Computed values

formula  space group  system  theory  remark  result
tetragonal tungsten tetrabromide oxide  I4  -  r2SCAN+rVV10  -  average on-site IFC (W) 445 N/m; average on-site IFC (O) 291 N/m; average on-site IFC (Br) 91 N/m
MgTa2O6  P321  at 600 K  DFT-r2SCAN  -  wavenumber below which vibrational modes carry 50% of the heat current 55 cm^-1; wavenumber below which vibrational modes carry 90% of the heat current 155 cm^-1
tetragonal AgIn2AsTe2  I-4m2  -  r2SCAN+rVV10  may be too low, without LO-TO splitting  maximum phonon frequency 216 cm^-1
monoclinic ordered Ba0.5Sr0.5As3  Cm  -  HSE06 + spin-orbit coupling  -  intrinsic S at T = 300 K along the principal axis with the smallest σ 16 μV K⁻¹; intrinsic S at T = 600 K along the principal axis with the smallest σ -142 μV K⁻¹; intrinsic S at T = 900 K along the principal axis with the smallest σ -176 μV K⁻¹